DFT results

Crystal & Symmetry & Case & Method & Remark & Result \\
\hline
fluorine interstitial close to the amorphous Al2O3/amorphous InGaZn4O7 interface & - & in InGaZn4O7 (amorphous), d = 7.0 Å from interface 1, bonded neighbours 1 In + 1 Zn and 1 In + 1 Zn in charge states +1 and -1, respectively & HISS & one site in one model; involves a charge at which the stack's own anions bond to each other; the same calculation in HSE06 missed its lab check & U_eff (q = 0) -0.93 eV \\
hafnium zirconium oxide HfZrO4 & Pc & Al_Zr-Ti_Hf pair, polar orthorhombic phase, Hf and Zr in alternate (001) planes, charge -2, spin 1/2, about C1 symmetry, nucleus: O with 1 Ti at 2.11 Å, 2 Zr at 2.15 to 2.31 Å and 1 Hf at 2.18 Å, 2.11 Å from the atom with the most spin & HSE & - & ¹⁷O hyperfine coupling (Axx + Ayy + Azz)/3 2.68 MHz; A_dip(¹⁷O) (A∥ = A_iso + 2A_dip) -1.90 MHz; CQ(¹⁷O) -1.05 MHz; quadrupole asymmetry parameter 0.22; local spin population from Voronoi analysis 0.016 electrons; p-orbital spin population in the atom's PAW sphere 0.001 electrons \\
gallium phosphide GaP & - & N_P-V_Ga pair, charge -1, spin 1, about C3v symmetry, nucleus: Ga with 4 P at 2.36 to 2.37 Å, 4.64 Å from the atom with the most spin, mean of 3 alike & r2SCAN on HSE06 geometries & the isotropic part lacks core polarization; in a test radical the isotropic part was over 25% off the all-electron value & ⁶⁹Ga isotropic hyperfine coupling -5.45 MHz; ⁶⁹Ga anisotropic hyperfine parameter b (A∥ = a + 2b) -0.19 MHz \\
otherwise H-covered Si(001)-2×1 with rebonded SB steps & - & reaction SiH2CH3* + H* → SiH2* + CH4(g) (elimination from an adsorbed fragment; the group's CH3 leaves with the other site's H) at two neighbouring rebonded atoms at a step's foot (Si-SiH2CH3 and Si-H), 4.73 nm² cell & r2SCAN+rVV10 & not checked against measurements & energy of reaction to the separated products, best of the sites examined 0.99 eV \\
third intermediate in the aqueous cleavage of the Ge-O bond of Ge(OH)F2-OSiH3 (a cluster model of SiGe's oxide) by HF with H3O⁺ & - & 3 further explicit waters, etchant at 1 mol/L, its parts already together, associative path; at this point: adduct & ωB97M-V/SMD//B3LYP-D4 & - & Ge–O(leaving group) Wiberg bond index 0.41; central Ge atomic charge (IAO) 1.84 e; intrinsic atomic orbital (IAO) charge of the departing oxygen -0.81 e \\
AlH(CH3) adsorbate on the aluminum-terminated (110) face of Al3Ti already covered by 17.1 additional aluminum atoms per square nanometer & - & 1.4 nm² of surface per periodic cell & RPBE//rev-vdW-DF2 & the same calculation in rev-vdW-DF2 missed its lab check on clean surfaces & E_f relative to Al(s) and CH4(g) 0.58 eV; adsorption energy difference from the bare surface (positive if weaker) 0.43 eV \\
hafnium oxide HfO2 & Pca21 & Ta_Hf-Zr_Hf pair, charge -1, spin 1, about C1 symmetry, nucleus: O with 2 Hf at 2.08 to 2.09 Å and 1 Ta at 2.12 Å, 2.12 Å from the atom with the most spin & DD-PBE0 on HSE06 geometries & the electron may be partly the host's own & ¹⁷O hyperfine coupling (Axx + Ayy + Azz)/3 3.52 MHz; A_dip(¹⁷O) (A∥ = A_iso + 2A_dip) 1.19 MHz; CQ(¹⁷O) 2.06 MHz; local spin population from Voronoi analysis 0.067 electrons \\
reaction CN* → C* + N* on Sc/Si-terminated ScSi(010) (axes c < a < b) & - & - & optB88-vdW//rev-vdW-DF2 & the same calculation in rev-vdW-DF2 missed its lab check & activation energy (Ea) relative to the adsorbed reactant state 1.97 eV \\